Calculated properties

* rhombohedral gallium scandium aluminum oxide (GaScAl2O6) in R3, #146, +2% isotropic strain within the (0001) plane: DFT (PBEsol) calculated bandgap 4.05 eV
* HfSnSe4 in P-3m1: rev-vdW-DF2 calculated bandgap 0.35 eV
* orthorhombic potassium bismuth hafnium oxide (KBiHf2O6) in Pmm2, #25: HSE06@PBE calculated bandgap 4.93 eV
* cubic LaAlO3 in Pm-3m, -3% uniaxial strain along [111]: GW (G0W0@PBE) calculated bandgap 4.75 eV [experiment: unstrained LaAlO3 (amorphous): band gap = 5.6 eV]
* double perovskite La2MgO6Ti: LAK calculated bandgap 3.82 eV
* In3ScO6 in R3: DFT-LDA calculated bandgap 1.90 eV
* trigonal Nb2SSe2Te in P3m1, #156, +0.5% isotropic strain within the (0001) plane: optB88-vdW calculated bandgap 0.00 eV
* Li6NBr3 in Fm-3m: DFT (PBE) calculated bandgap 2.22 eV
* Hf2Mo2CN in Cmmm, on the lattice of Ti2Mo2CN: DFT (PBEsol) calculated bandgap 0.00 eV
* WMoP2As2 in Cm: r2SCAN meta-GGA calculated bandgap 0.00 eV
* rhombohedral scandium indium gallium oxide (Sc2InGaO6) in R3, #146, R3 ordering, 62% unlike pairs: DFT (PBEsol) calculated bandgap 2.77 eV
* eta-Hf3N2 in R-3m: LAK calculated bandgap 0.00 eV